Simulation summary

| crystal | space group | functional | incompressibility [GPa] |
|---|---|---|---|
| MgYNO | Pmc21 | DFT-PBEsol | 117 |
| NiAg4 | I4/m | DFT-PBEsol | 135 |
| CGe2Si2 | Imm2 | GFN1-xTB (tight binding) | 105 |
| EuAg2GaGe | I4mm | MACE-MPA-0 (machine-learned potential) | 58 |
| Rb6ICl5 | P-62m | DFT-PBEsol | 14 |
| Ag2CoSn | P63/mmc | MACE-MPA-0 (machine-learned potential) | 87 |
| LiGeNO | R3m | SevenNet-l3i5 (machine-learned potential) | 94 |
| CaMgScIn | F-43m | hybrid DFT (HSE06) | 46 |
| Na2YAgBr6 | R3 | DFT (r2SCAN) | 13 |
| Li3AgCl4 | R3m | DFT-PBEsol | 26 |
| Al3P2N | I-4m2 | PET-OMat-S (machine-learned potential) | 105 |
| Sc2InAl3N6 | P3m1 | DFT-PBEsol | 226 |
| Zr2Cu4SiGe3 | Amm2 | MACE-MPA-0 (machine-learned potential) | 134 |
| Ag2InScSe3S | P1 | DFT-PBEsol | 54 |
| NaSbTe2 | R3m | DFT-PBEsol | 31 |
| Pb2Cd2SSe3 | Pm | PET-MAD-S 1.6 (machine-learned potential) | 58 |
| K2MgH3F | Immm | PET-MAD-S 1.6+D3(BJ) (machine-learned potential) | 30 |
| CsKIn2Pb2 | P4mm | DFT-PBEsol | 16 |
| Sr2CaAu3Si6 | C2/m | DFT (r2SCAN) | 76 |
| K2Tl3InI6 | C2 | hybrid DFT (HSE06) | 13 |
| Mg6Rh2Pd | P-3m1 | DFT-PBEsol | 82 |
| K4AuCl3 | Pm-3m | PET-MAD-S 1.6 (machine-learned potential) | 16 |
| Pt5Cu4 | I4/mmm | EAM (force field) | 206 |
| La2InGe3Al4 | Amm2 | DFT (r2SCAN) | 67 |
| LiAlSe2 | P-3m1 | DFT-PBEsol | 54 |
| CuZn2BS4 | I-4 | SevenNet-l3i5 (machine-learned potential) | 77 |
| Cs2CaBrClI2 | Immm | PET-OMat-S (machine-learned potential) | 13 |
| SiGe | I212121 | DFT-PBEsol | 81 |
| AgRuAu2 | I-4m2 | DFT-PBEsol | 176 |
| CuAgCdSiSe2Te2 | P1 | PBEsol0 | 58 |
| Hf2TiN | Immm | PET-OMat-S (machine-learned potential) | 141 |
| Cs2CaH2F2 | I4/mmm | DFT-PBEsol | 25 |